## MeSH adsorbed on Ir(111), with a quarter layer of O in fcc hollows (2×2), coverage 0.98 per nm², intact
vdW-DF2 results
remark: not checked against measurements
adsorption energy, defined as E(adsorbate/surface) − E(surface) − E(free adsorbate): -1.11 eV